Computed values

Formula; Space group; Method; Remark; Result
ThPd2Si2; I4/mmm; r²SCAN; -; "percent a-axis strain at 1% volumetric strain 0.37; % change in c per 1% change in cell volume 0.27"
ScPt₂Si; Cmcm; r²SCAN; -; "percent a-axis strain at 1% volumetric strain 0.36; percent change in lattice parameter b per 1% change in volume 0.40; % change in c per 1% change in cell volume 0.24"
delafossite silver gallium oxide; R-3m; r²SCAN; -; "percent a-axis strain at 1% volumetric strain 0.40; % change in c per 1% change in cell volume 0.21"
LaC6N9; Cmcm; r²SCAN; -; "percent a-axis strain at 1% volumetric strain -0.11; percent change in lattice parameter b per 1% change in volume 0.51; % change in c per 1% change in cell volume 0.60"
PbFCl-type samarium oxychloride; -; r²SCAN; -; "percent a-axis strain at 1% volumetric strain 0.22; % change in c per 1% change in cell volume 0.56"
Cr₂N (dichromium nitride); P-31m; r²SCAN; In frozen waves, with the same functional and other k-points, the mode nearest to the one at 238 cm⁻¹ lies at 228, so that frequency is doubtful; "percent a-axis strain at 1% volumetric strain 0.36; % change in c per 1% change in cell volume 0.28"
C2H6KN4O4P; Fdd2; r2SCAN+rVV10; -; "percent a-axis strain at 1% volumetric strain 0.24; percent change in lattice parameter b per 1% change in volume 0.24; % change in c per 1% change in cell volume 0.52"
epsilon-Cu3Sn; Pmmn; r²SCAN; -; "percent a-axis strain at 1% volumetric strain 0.21; percent change in lattice parameter b per 1% change in volume 0.35; % change in c per 1% change in cell volume 0.44"